DFT results

| compound | space group | system | functional | remark | result |
|---|---|---|---|---|---|
| SrLaCuSe3 | Pnma | face: (1 0 1) | a search for surface states (r²SCAN) | - | theoretical total in-gap energy width of surface states 0.85 eV; theoretical extent of occupied surface states into the band gap 0.85 eV; theoretical extent of unoccupied surface states into the band gap 0.00 eV |
| SmAgZnP2 | P2/m | - | a search for surface states (r²SCAN) | may differ on a face or cut of like energy; 4f levels left out | theoretical total in-gap energy width of surface states 0.06 eV; theoretical extent of occupied surface states into the band gap 0.05 eV; theoretical extent of unoccupied surface states into the band gap 0.01 eV |
| Ag2MgSnTe4 | I-4 | face: (1 0 2) | a search for surface states (r²SCAN+rVV10) | - | theoretical total in-gap energy width of surface states 0.10 eV; theoretical extent of occupied surface states into the band gap 0.08 eV; theoretical extent of unoccupied surface states into the band gap 0.02 eV |
| calcite-type BInO3 | R-3c | face: (1 0 4), atoms: as cut | a search for surface states (r²SCAN) | - | theoretical total in-gap energy width of surface states 1.01 eV; theoretical extent of occupied surface states into the band gap 0.46 eV; theoretical extent of unoccupied surface states into the band gap 0.55 eV |
| Ti4As2O11 | C2/c | face: (0 0 1) | a search for surface states (r²SCAN) | may differ on a face or cut of like energy | theoretical total in-gap energy width of surface states 0.00 eV; theoretical extent of occupied surface states into the band gap 0.00 eV; theoretical extent of unoccupied surface states into the band gap 0.00 eV |
| Al2GeN4Zn | Pmn21 | - | a search for surface states (r²SCAN) | may differ on a face or cut of like energy | theoretical total in-gap energy width of surface states 1.86 eV; theoretical extent of occupied surface states into the band gap 0.94 eV; theoretical extent of unoccupied surface states into the band gap 0.92 eV |
| As3Ga5Te3 | Cm | - | a search for surface states (r²SCAN) | may differ on a face or cut of like energy; a narrow gap among heavy atoms, without spin-orbit coupling | theoretical total in-gap energy width of surface states 0.00 eV; theoretical extent of occupied surface states into the band gap 0.00 eV; theoretical extent of unoccupied surface states into the band gap 0.00 eV |
| As4CdIn4Se | Cm | - | a search for surface states (r²SCAN) | may differ on a face or cut of like energy | theoretical total in-gap energy width of surface states 0.00 eV; theoretical extent of occupied surface states into the band gap 0.00 eV; theoretical extent of unoccupied surface states into the band gap 0.00 eV |
| monoclinic AgS2Sb | C2/c | face: (1 0 1), atoms: as cut | a search for surface states (r²SCAN+rVV10) | - | theoretical total in-gap energy width of surface states 0.04 eV; theoretical extent of occupied surface states into the band gap 0.00 eV; theoretical extent of unoccupied surface states into the band gap 0.04 eV |
| Cd2Cl2P | P21/c | face: (1 0 0) | a search for surface states (r²SCAN+rVV10) | - | theoretical total in-gap energy width of surface states 0.44 eV; theoretical extent of occupied surface states into the band gap 0.35 eV; theoretical extent of unoccupied surface states into the band gap 0.10 eV |
| AcAlO3 | Pm-3m | face: (2 1 1), atoms: as cut | a search for surface states (r²SCAN) | - | theoretical total in-gap energy width of surface states 2.88 eV; theoretical extent of occupied surface states into the band gap 1.11 eV; theoretical extent of unoccupied surface states into the band gap 1.77 eV |
| rhombohedral Al4C3 | R-3m | face: (0 0 1), atoms: as cut | a search for surface states (r²SCAN) | - | theoretical total in-gap energy width of surface states 0.12 eV; theoretical extent of occupied surface states into the band gap 0.02 eV; theoretical extent of unoccupied surface states into the band gap 0.11 eV |
| Ag2ZnGeTe4 | I-4 | - | a search for surface states (r²SCAN+rVV10) | may differ on a face or cut of like energy; a learned potential puts a cut that couldn't be used 0.06 J/m² lower; a narrow gap among heavy atoms, without spin-orbit coupling | theoretical total in-gap energy width of surface states 0.43 eV |
| CuInSTe | Cc | - | a search for surface states (r²SCAN) | may differ on a face or cut of like energy; a narrow gap among heavy atoms, without spin-orbit coupling | theoretical total in-gap energy width of surface states 0.00 eV; theoretical extent of occupied surface states into the band gap 0.00 eV; theoretical extent of unoccupied surface states into the band gap 0.00 eV |
| MoO6Sr2Zn | P21/c | - | a search for surface states (r²SCAN) | may differ on a face or cut of like energy | theoretical total in-gap energy width of surface states 0.41 eV; theoretical extent of occupied surface states into the band gap 0.41 eV; theoretical extent of unoccupied surface states into the band gap 0.00 eV |
| CuLaOTe | P4/nmm | face: (1 0 2), atoms: as cut | a search for surface states (r²SCAN+rVV10) | - | theoretical total in-gap energy width of surface states 0.25 eV; theoretical extent of occupied surface states into the band gap 0.24 eV; theoretical extent of unoccupied surface states into the band gap 0.00 eV |
| ilmenite-type MgO3Sn | R-3 | face: (0 0 1), atoms: as cut | a search for surface states (r²SCAN) | - | theoretical total in-gap energy width of surface states 1.38 eV; theoretical extent of occupied surface states into the band gap 0.13 eV; theoretical extent of unoccupied surface states into the band gap 1.25 eV |
| cubic perovskite AlLaO3 | - | face: (2 1 1) | a search for surface states (r²SCAN) | - | theoretical total in-gap energy width of surface states 0.11 eV; theoretical extent of occupied surface states into the band gap 0.11 eV; theoretical extent of unoccupied surface states into the band gap 0.00 eV |
| Al4CdSSb4 | I-4 | - | a search for surface states (r²SCAN) | may differ on a face or cut of like energy | theoretical total in-gap energy width of surface states 0.42 eV; theoretical extent of occupied surface states into the band gap 0.03 eV; theoretical extent of unoccupied surface states into the band gap 0.40 eV |
| CaGa2O7Sb2 | R32 | face: (0 0 1) | a search for surface states (r²SCAN) | may differ on a face or cut of like energy | theoretical total in-gap energy width of surface states 0.62 eV; theoretical extent of occupied surface states into the band gap 0.62 eV; theoretical extent of unoccupied surface states into the band gap 0.00 eV |
| CdCu2S4Si | Pmn21 | face: (1 1 0), atoms: as cut | a search for surface states (r²SCAN) | - | theoretical total in-gap energy width of surface states 0.57 eV; theoretical extent of occupied surface states into the band gap 0.00 eV; theoretical extent of unoccupied surface states into the band gap 0.57 eV |
| kesterite Ag2ZnGeS4 | I-4 | face: (1 1 0) | a search for surface states (r²SCAN) | - | theoretical total in-gap energy width of surface states 0.00 eV; theoretical extent of occupied surface states into the band gap 0.00 eV; theoretical extent of unoccupied surface states into the band gap 0.00 eV |
| O4SiZn2-III | - | face: (2 1 0), atoms: as cut | a search for surface states (r²SCAN) | - | theoretical total in-gap energy width of surface states 1.05 eV; theoretical extent of occupied surface states into the band gap 0.53 eV; theoretical extent of unoccupied surface states into the band gap 0.51 eV |